Computed values

Calculations on migration of the K interstitial in wurtzite aluminum nitride (q=+1) with HSE06 hybrid DFT (remark: r2SCAN's barrier changed by +0.34 eV from the smaller supercell to the larger, so it may not be converged in the cell's size; r2SCAN's value in the smaller cell, where this and the later corrections are taken, differs from the larger cell's by 0.35 eV; this method missed its lab check) yield a migration energy barrier Em within the (0 0 1) plane of 0.94 eV. Calculations on migration of the Ge interstitial in zincblende zinc selenide (q=0) with r2SCAN meta-GGA (remark: this method missed its lab check) yield a 3D migration barrier of 0.57 eV. Calculations on migration of the Au interstitial in corundum alumina (q=+1) with HSE06 hybrid DFT (remark: this method missed its lab check) yield a 3D migration barrier of 1.37 eV. Calculations on migration of the Cu interstitial in wurtzite-stannite Cu₂MgSiS₄ (ion charge: 1, path: the easiest) with HSE06 on a learned potential's paths yield a migration energy barrier of 0.16 eV. With HSE06 hybrid DFT, we obtain for Ge migration by the interstitial mechanism in GaP (zinc-blende, charge 0) a 3D migration barrier of 0.96 eV. Calculations on O-vacancy-assisted migration of O-site F in rutile germanium dioxide (q=+3) with r2SCAN meta-GGA (remark: The guest and the vacancy have formal charges of one sign, so they may repel, and be kept together only by the definition) yield an E_mig along [0 0 1] of 1.72 eV, an energy at the top of the highest solute-atom jump of 1.70 eV and an activation barrier for 3D migration (upper bound) of 1.83 eV. With r2SCAN meta-GGA, we obtain for migration of the Mn interstitial in tetragonal strontium titanate (q=+2, unpaired electrons: 3) (remark: If the spin changes on the way, to 5 unpaired electrons, the barrier in r2SCAN in the smaller cell could be as low as 1.53 eV) a 3D migration barrier of 1.89 eV. With RPA+ on HSE06's orbitals, we obtain for migration of the Na interstitial in garnet YAG (q=+1) (remark: this method missed its lab check) a migration energy Em parallel to [1 1̄ 1] of 0.42 eV. Calculations on Zr-vacancy-assisted migration of Zr-site Y in monoclinic zirconia (q=-5) with r2SCAN meta-GGA (remark: The guest and the vacancy have formal charges of one sign, so they may repel, and be kept together only by the definition) yield an E_mig along [0 0 1] of 2.37 eV, an energy at the top of the highest solute-atom jump of 2.23 eV, a (1 0 0) in-plane migration barrier (upper bound) of 2.85 eV and an activation barrier for 3D migration (upper bound) of 3.74 eV. Calculations on v_Cu migration in delafossite LaCuO₂ (space group R3̄m) (ion charge: 1, path: the easiest) with HSE06 on a learned potential's paths yield a migration energy barrier of 1.62 eV. Calculations on In-vacancy-assisted migration of In-site Fe in zincblende indium phosphide (q=-3, unpaired electrons: 5) with HSE06 hybrid DFT yield a 3D migration barrier of 1.65 eV and an energy at the top of the highest solute-atom jump of 1.34 eV. With r2SCAN meta-GGA, we obtain for migration of the Sn interstitial in wurtzite zinc oxide (q=+4) (remark: r2SCAN's barrier changed by +0.32 eV from the smaller supercell to the larger, so it may not be converged in the cell's size; In r2SCAN another form that isn't compact lies up to 0.3 eV below the one that the barrier counts from; this method missed its lab check) a migration energy barrier Em within the (0 0 1) plane of 1.64 eV. Calculations on Ge migration by the vacancy mechanism in LaGe (space group Pnma) (path: the easiest) with r2SCAN on a learned potential's paths yield a migration energy barrier of 0.77 eV. With RPA+ on r2SCAN's orbitals, we obtain for v_O migration in bixbyite scandium oxide (q=+2) (remark: not checked against measurements) a barrier height for a single migration step of 2.73 Å (shortest jump length) of 1.01 eV. Calculations on migration of the N interstitial in fluorite-type calcium fluoride (q=-1, unpaired electrons: 2) with HSE06 hybrid DFT yield a 3D migration barrier of 0.59 eV. Calculations on migration of the Ag interstitial in rhombohedral lithium tantalate (q=+1) with r2SCAN meta-GGA (remark: this method missed its lab check) yield a 3D migration barrier of 1.98 eV.